{"formula": "Wulff shape of non-polar orthorhombic (Pbcn) ZrO2", "case": "with water at a chemical potential of -1.5 eV from a free molecule's energy at 0 K, built from the faces (001), (010), (011), (100), (101), (110), (111)", "xc": "r2SCAN+rVV10", "remark": "not checked against measurements; the Pbcn crystal isn't quite a minimum", "area share of the (110) faces [%]": 27, "area share of the (010) faces [%]": 4, "area share of the (011) faces [%]": 1}